crystalline AlSb (F-43m) containing 6.25 C_Al impurities per hundred Al sites (1.1×10²¹ cm⁻³), neutral dopants in a periodic supercell, lattice constants fixed at the undoped r2SCAN+rVV10 values, without SOC; r2SCAN meta-GGA (remark: not checked against measurements); carbon character of the conduction band edge 5.5 %; Ec(minority spin) − Ec(majority spin) 0.024 eV
C-doped InAlP2 (P-4m2, 6.25% of Al sites substituted, 6.8×10²⁰ cm⁻³), ordered alloy host, neutral periodic dopants, undoped r2SCAN lattice kept, Wyckoff site symmetry m, no SOC; r2SCAN meta-GGA (remark: not checked against measurements; another form is close in energy, and other methods may prefer it); carbon character of the conduction band edge 2.2 %; Ec(minority spin) − Ec(majority spin) 0.024 eV
C-doped GaAlAs2 (P-4m2, 6.25% of Al sites substituted, 6.8×10²⁰ cm⁻³), ordered alloy, periodic dopants in charge state q = 0, undoped lattice parameters from r2SCAN, w/o SOC; LAK on r²SCAN geometries (remark: not checked against measurements); carbon character of the conduction band edge 1.9 %; Ec(minority spin) − Ec(majority spin) 0.026 eV
C-doped AlSb (F-43m, 5.4×10²⁰ cm⁻³, 3.12% of Al sites substituted), neutral dopants in a periodic supercell, lattice constants fixed at the undoped r2SCAN+rVV10 values, without SOC; TASK on r²SCAN geometries (remark: not checked against measurements); carbon character of the conduction band edge 8.2 %; Ec(minority spin) − Ec(majority spin) 0.076 eV